{"compound": "α-quartz SiO2", "space_group": "P3221", "system": "Zr on Si's site next to interstitial O, net spin 1 μB at charge -1 and 0 μB at charge -2, in a metastable form at charge -1", "method": "HSE06", "remark": "such barriers missed their lab check, and real ones can be far lower", "classical thermal barrier for electron capture from the 1D configuration-coordinate model, starting charge state -1 [eV]": 0.35, "Marcus barrier for electron capture in charge state -1 [eV]": 0.43, "Marcus barrier height for hole trapping at the defect with charge -2 [eV]": 0.64}
{"compound": "tetragonal rutile tin dioxide", "system": "Ag incorporated on the Sn sublattice (Ag_Sn), net magnetization 0 μB (q = +1), 1 μB (q = 0)", "method": "HISS", "mass-weighted displacement ΔQ between charge states +1 and 0 [amu^½ Å]": 1.61, "largest atomic displacement between the +1 and 0 charge states [Å]": 0.17}
{"compound": "sinoite (disilicon dinitride oxide)", "system": "B–N complex (B_Si–N_O), charge -1, spin 1/2, about C1 symmetry, nucleus: Si with 4 N at 1.69 to 1.75 Å, 1.69 Å from the atom with the most spin", "method": "DD-PBE0 on HSE06 geometries", "remark": "the isotropic part lacks core polarization", "²⁹Si a_iso [MHz]": 39.6, "²⁹Si dipolar hyperfine coupling T (A∥ = a_iso + 2T) [MHz]": -1.69}
{"compound": "amorphous indium-gallium oxide (1:2 In:Ga)", "system": "Ga atom (neighbours O at 1.89, 1.90, 1.96 and 2.02 Å; H at 1.69 Å; nearest metal In at 3.09 Å; 1.69 Å from the defect) at interstitial H (charge -1; as H on metal; nearest metals Ga at 1.7 Å, In at 1.9 Å, Ga at 3.1 Å, Ga at 3.2 Å and In at 3.2 Å)", "method": "HSE06 ΔSCF on r2SCAN geometries", "remark": "not checked against measurements; a learned potential made the glass; usually not the lowest form at this charge; includes a lasting rearrangement of the glass; without the cell's charged background, about 0.2 eV higher per unit of positive charge", "Ga 2p binding energy relative to the average for gallium in the defect-free film [eV]": 0.14}